Calculated properties

Crystal; Space group; Case; Theory; Remark; Result
Ti5In6; Immm; neutral Ti vacancy (site 2 of 3), 33-atom cell, Ti-rich; MACE-MPA-0 (machine-learned potential); -; formation energy -0.58 eV
InB2P2As; P3m1, trigonal; antimony incorporated on the arsenic sublattice, sublattice concentration 1/4; r²SCAN; -; "a-axis length 3.585 angstrom; c 9.144 angstrom; doped-site bond distance d_avg, averaged over the 4 nearest neighbours 2.263 angstrom; relative change in mean atomic volume 2.580 %"
(1 0 0) Y4AsTe3 surface; I4/mmm, tetragonal; d_slab = 6.0 Å; rev-vdW-DF2; doubtful: it includes the strain energy of another functional's geometry; surface energy σ 0.54 J m-2
Ba4Hf3S10; I4/mmm, tetragonal; indium incorporated on the hafnium sublattice (site 2 of 2), sublattice concentration 1/6; mBEEF; doubtful: the moment doesn't fit the electron count, so bands are partly filled on this k-mesh; "cell spin magnetic moment 0.743 μ_B; largest local magnetic moment (spin contribution) 0.056 μ_B"
MnCu2Zn6; C2/m; (010) surface, 3.8 Å film; GGA-PBEsol; not the ground state; "density of electronic states g(E) within roughly 0.2 eV on either side of the Fermi level 0.491 states/eV per atom; largest local magnetic moment (spin contribution) 3.611 μ_B"
SrAu2Cu; R-3m, rhombohedral; silver incorporated on the copper sublattice, sublattice concentration 1/8; r²SCAN+rVV10; -; energy of substitution 0.01 eV
Pt2ZnGa2; P4/mbm; (100) surface, 3.5 Å film; GGA-PBEsol; -; work function Φ 4.58 eV
Ba2SrS3; -; (100)-oriented film, ~11 Å thick ({110} of the parent cubic lattice), outermost Ba replaced by Ra; HSE06; -; electron affinity χ 1.49 eV
Sn3S4Se2; C2/m, monoclinic; 2D sheet, 1 layer thick; LDA; -; calculated E_gap 0.94 eV
FeN2; Pnnm; -; MACE-MPA-0 (machine-learned potential); doubtful: it relaxed to a cell whose proportions differ from the given one's by over 8%; "modulus of rigidity (Hill average) 120.3 GPa; VRH Young's modulus 309.4 GPa; Poisson's ratio (Hill) 0.286; polycrystalline longitudinal elastic wave velocity v_l 8.246 km s⁻¹; transverse acoustic velocity v_T in polycrystalline form 4.513 km s⁻¹; elastic Debye temperature θ_D 753.5 K"
ordered Zr0.5Ti0.5Se2; P2/m, monoclinic; -; vdW-DF-cx; -; density of electronic states g(E) within roughly 0.4 eV on either side of the Fermi level 0.289 states/eV per atom
(1 0 0) LaRuSn3 surface; I4mm, tetragonal; d_slab = 4.7 Å; GGA-PBEsol; -; surface energy σ 0.98 J m-2
Zr5NO2; -; (110)-oriented film, ≈10-Å-thick layer, indices in the ordered crystal's lattice basis; GGA-PBEsol; -; density of electronic states g(E) within roughly 0.2 eV on either side of the Fermi level 0.684 states/eV per atom
SrMg2Pt; R3m, rhombohedral; -; HSE06; -; density of electronic states g(E) within roughly 0.4 eV on either side of the Fermi level 0.495 states/eV per atom
BaBi2Al2O7; R32; -; AM05; doubtful: it includes the strain energy of another functional's geometry; formation enthalpy -2.18 eV/atom
Nb4RuRhAl6; P-3m1, trigonal; -; GGA-PBEsol; -; atomic volume 15.2 A^3/atom